First-principles data

Compound & Symmetry & Functional & Result \\
\hline
K$_2$BiF$_8$ & C2/m & HSE06 hybrid DFT & largest sphere-integrated F moment magnitude 0.48 Bohr magnetons \\
Mg$_2$FeF$_6$ & P4$_2$/mnm & HSE06 hybrid DFT & largest sphere-integrated Fe moment magnitude 3.48 Bohr magnetons \\
Pb2CoPuO6 & C2/m & HSE06 hybrid DFT & largest sphere-integrated Co moment magnitude 2.58 Bohr magnetons; largest sphere-integrated Pu moment magnitude 2.16 Bohr magnetons; largest sphere-integrated O moment magnitude 0.14 Bohr magnetons \\
Cs$_2$V$_5$O$_{13}$ & I4mm & HSE06 hybrid DFT & largest sphere-integrated V moment magnitude 0.64 Bohr magnetons \\